First-principles data

We ran LDA on m-phase HfO2 (P21/c) containing aluminum at 6.25% and tantalum at 6.25% of all cations (in-plane lattice fixed to the polar phase's (001) plane at +2% biaxial strain, most stable orientation of this phase, one Hf28Al2Ta2O64 special quasirandom structure) (remark: not checked against measurements) and found that its mean static permittivity (at fixed strain) is 18.0, its static permittivity normal to the film (at fixed strain, with its long axis in the film's plane and its twofold axis in the film's plane) is 20.4, its mean optical permittivity is 4.97, its lowest principal static permittivity (at fixed strain) is 15.1, its middle principal static permittivity (at fixed strain) is 18.3 and its highest principal static permittivity (at fixed strain) is 20.5.
We ran r2SCAN on HfO2 in the tetragonal P42/nmc phase with 6.25% indium and 6.25% niobium substitution on the cation sublattice (fully relaxed Hf28In2Nb2O64 supercell, one special quasi-random structure) (remark: the same calculation in r2SCAN+rVV10 missed its lab check; the tetragonal cell is distorted, and is tetragonal only on average) and found that its mean static permittivity (at fixed strain) is 38.8, its lowest principal static permittivity (at fixed strain) is 17.8, its middle principal static permittivity (at fixed strain) is 44.5 and its highest principal static permittivity (at fixed strain) is 54.1.
When monoclinic Hf0.5Zr0.5O2 of space group P21/c doped with Al at a 3.12% cation-site fraction and F at a 1.56% anion-site fraction (fully relaxed Zr16Hf15AlO63F supercell, one special quasi-random structure) is calculated with r2SCAN, the mean static permittivity (at fixed strain) is 18.6, the lowest principal static permittivity (at fixed strain) is 15.4, the middle principal static permittivity (at fixed strain) is 19.5 and the highest principal static permittivity (at fixed strain) is 20.8.
We ran r²SCAN+rVV10 on P42/nmc tetragonal HfO2, Mg on 3.12% of cation sites, compensating O vacancies on 1.56% of O sites (in-plane lattice fixed to the polar phase's (111) plane at +1% biaxial strain, most stable orientation of this phase, one Hf31MgO63 special quasirandom structure) (remark: this method missed its lab check; the tetragonal cell is distorted, and is tetragonal only on average) and found that its mean static permittivity (at fixed strain) is 37.9, its static permittivity normal to the film (at fixed strain, with its fourfold axis at about 55° to the film's normal) is 41.3, its lowest principal static permittivity (at fixed strain) is 19.4, its middle principal static permittivity (at fixed strain) is 34.8 and its highest principal static permittivity (at fixed strain) is 59.7.